Simulation summary

The etch step (*O)2SiF2 + HCl(g) → (*O)SiClF2 + *OH (HCl breaking the Si-O back bond; once the site has reacted with 2 HF) on bare siloxane-reconstructed α-quartz SiO2(0001) (1.44 nm² cell) was studied in r2SCAN+rVV10 (remark: charges from the smooth valence density), where its net charge of the gas-derived atoms at the transition state from Bader analysis equals -0.03 e and its total Bader charge of the gas-derived atoms in the adsorbed product state equals -0.05 e.